Calculated properties

Calculations on a nearest-neighbor Vac_O–Vac_Al pair in theta-Al2O3 (charge -2, spin 1/2, on the Al site with 4 O at a mean 1.77 Å and the O site with 3 Al at a mean 1.83 Å, about Cs symmetry, nucleus: Al with 6 O at 1.81 to 2.08 Å, part of the defect, 7.49 Å from the atom with the most spin) with HSE (remark: the isotropic part lacks core polarization) yield a ²⁷Al principal hyperfine constant A_ii (smallest in magnitude) of 0.30 MHz, an intermediate-magnitude principal value of the ²⁷Al hyperfine tensor of 0.32 MHz and a largest-magnitude principal component of A(²⁷Al) of 0.47 MHz.
With HSE, we obtain for a nearest-neighbor H_i–C_N pair in 2H-AlN (charge +1, spin 1/2, about Cs symmetry, nucleus: Al with 3 N at 1.83 to 1.88 Å, 1 H at 1.97 Å and 1 C at 2.03 Å, 2.03 Å from the atom with the most spin, mean of 2 alike) (remark: the isotropic part lacks core polarization) a ²⁷Al principal hyperfine constant A_ii (smallest in magnitude) of -9.90 MHz, an intermediate-magnitude principal value of the ²⁷Al hyperfine tensor of -20.3 MHz and a largest-magnitude principal component of A(²⁷Al) of -20.8 MHz.